Computed values

Q: What does LAK give for Pt2P3N (space group P21) (-4.5% uniaxial strain along [010], other dimensions held)?
A: The calculated direct band gap is 1.186 eV.

Task: estimate the PBEsol+DMFT result for the V-Ru-Au-Zn compound VRuAuZn (space group F-43m).
Answer: largest long-lived d-shell local moment in the paramagnetic state 1.158 Bohr magnetons, max. instantaneous d moment 2.174 Bohr magnetons and ratio of the quasiparticle effective mass to the band mass 1.807